DFT results

| crystal | functional | remark | formation energy (against CH4(g), NH3(g) and H2(g)) [eV] |
|---|---|---|---|
| CH2CNCH2 on the (001) face of Al/Cu-terminated η2-CuAl in the b < c < a setting | RPBE//rev-vdW-DF2 | the same calculation in rev-vdW-DF2 missed its lab check | 4.41 |